orthorhombic La₃AsN₂ (space group Pmmn), (111) surface / DFT-r2SCAN / surface energy: 0.84 J/m²
TaWB (space group Fmmm), (111) surface / DFT-r2SCAN / surface energy: 3.48 J/m²
Rb2ZrTe3 (space group P21/c), (010) surface / r2SCAN+rVV10 / surface energy: 0.28 J/m²
alpha-Al₂BaGe₂, (100) surface / DFT-r2SCAN / surface energy: 0.83 J/m²
hexagonal Ta₄SiC₂ (space group P6₃/mmc), (101̄3) surface / DFT-r2SCAN / surface energy: 2.77 J/m²
hexagonal SnPdEr (space group P6̄2m), (112̄1) surface / DFT-r2SCAN / surface energy: 1.11 J/m²
CoIn3Al8Sb12 (space group P1), (11-1) surface / r2SCAN+rVV10 / surface energy: 0.79 J/m²
tetragonal ordered Mg₀.₂Zn₀.₈Te (space group I4̄), (100) surface / DFT-r2SCAN / surface energy: 0.40 J/m²
monoclinic In₅Pd₇ (space group C2/m), (010) surface / DFT-r2SCAN / surface energy: 1.00 J/m²
orthorhombic FeMn₃ (space group Immm), (110) surface / DFT-r2SCAN / surface energy: 2.14 J/m²
PbTi7O16 (space group P1), (10-1) surface / DFT-r2SCAN (remark: may be polar) / surface energy: 1.06 J/m²
cubic ZnCo₇Si₁₆ (space group Fm3̄m), (331) surface, spin polarization neglected / DFT-r2SCAN / surface energy: 1.72 J/m²
cubic Ga₂Ni₆Sm₃ (space group Im3̄m), (211) surface, spin polarization neglected / DFT-r2SCAN / surface energy: 1.54 J/m²
rock-salt baria (space group Fm3̄m), (100) surface / DFT-r2SCAN / surface energy: 0.39 J/m²
orthorhombic NiScB₂ (space group Pnma), (001) surface, spin polarization neglected / DFT-r2SCAN / surface energy: 2.02 J/m²
monoclinic ordered Ta₂.₅Nb₀.₅C₂ (space group C2/m), (111̄) surface / DFT-PBEsol / surface energy: 2.98 J/m²
monoclinic Bi₄Sb₃S (space group Pm), (001) surface / r2SCAN+rVV10 / surface energy: 0.33 J/m²
tetragonal silver indium ditelluride (space group P4̄m2), (001) surface / r2SCAN+rVV10 (remark: may be polar) / surface energy: 0.82 J/m²
hexagonal molybdenum mononitride (space group P6₃/mmc), (202̄1) surface / DFT-PBEsol / surface energy: 2.31 J/m²
B11 TiAu (space group P4/nmm), (111) surface / DFT-r2SCAN / surface energy: 1.73 J/m²
orthorhombic PtNbSi (space group Pnma), (112) surface / DFT-r2SCAN / surface energy: 1.98 J/m²
orthorhombic Sn₂PdLa (space group Cmcm), (001) surface / DFT-r2SCAN / surface energy: 0.83 J/m²
hexagonal CdPdPr (space group P6̄2m), (101̄0) surface / DFT-r2SCAN / surface energy: 1.09 J/m²
monoclinic Nb₂Sn₂O₇ (space group C2/m), (010) surface / DFT-r2SCAN / surface energy: 0.17 J/m²